Simulation summary

Within r2SCAN+SOC, substitutional aluminum on the platinum site (AlPt) in Y2Pt (space group Pnma) (sublattice concentration 1/8) is found to have a D(E) averaged from about 0.4 eV below to about 0.4 eV above E_F of 0.875 states/eV per atom.
Nb2V5Mo5 (space group C2/m) was studied in PBEsol, where its D(E) averaged from about 0.4 eV below to about 0.4 eV above E_F equals 0.914 states/eV per atom.
MgNi2Si2 (space group I4/mmm) was studied in optB88-vdW, where its D(E) averaged from about 0.4 eV below to about 0.4 eV above E_F equals 0.479 states/eV per atom.
Within LDA, CoCu (space group R-3m) is found to have a D(E) averaged from about 0.4 eV below to about 0.4 eV above E_F of 0.813 states/eV per atom, a near-E_F spin polarization of -48.06 % and a largest atomic spin magnetic moment of 1.593 μ_B.